{"compound": "Ca3PdIn3Ge2", "space_group": "P31m", "method": "r²SCAN", "lattice constant a [Å]": 7.362, "lattice constant c [Å]": 4.408}
{"compound": "Sr2Bi2O5", "space_group": "P21/m, #11", "method": "HSE", "lattice constant a [Å]": 7.526, "lattice constant b [Å]": 6.167, "lattice constant c [Å]": 7.677}